{"formula": "Sn2Sb2Te5", "sg": "P-1", "case": "P-1 order with 39% unlike pairs", "xc": "GGA-PBEsol", "heat of formation [eV atom⁻¹]": -0.15}
{"formula": "PbSi5C3Ge3", "sg": "Pm", "xc": "GGA-PBEsol", "heat of formation [eV atom⁻¹]": 0.29}
{"formula": "InB2P3", "sg": "Imm2", "xc": "MACE-MPA-0 (machine-learned potential)", "heat of formation [eV atom⁻¹]": -0.04}
{"formula": "Bi4Ag4Se7S", "sg": "R3m", "xc": "SevenNet-l3i5 (machine-learned potential)", "heat of formation [eV atom⁻¹]": -0.26}
{"formula": "Ni2RuGe", "sg": "Fm-3m", "xc": "PW91", "heat of formation [eV atom⁻¹]": 0.10}
{"formula": "tetragonal ruthenium sesquisilicide", "sg": "P-4c2", "xc": "PET-OMat-S+D3(BJ) (machine-learned potential)", "heat of formation [eV atom⁻¹]": -0.65}
{"formula": "β-ZnNi", "sg": "Pm-3m", "xc": "MACE-MPA-0 (machine-learned potential)", "heat of formation [eV atom⁻¹]": -0.24}
{"formula": "SrMg2", "sg": "I4/mmm", "experimental value": "SrMg2 (MgZn2 type (C14), P63/mmc): formation enthalpy = -21.3 kJ/mol (298 K)", "xc": "r²SCAN", "remark": "doubtful: it includes the strain energy of another functional's geometry", "heat of formation [eV atom⁻¹]": -0.01}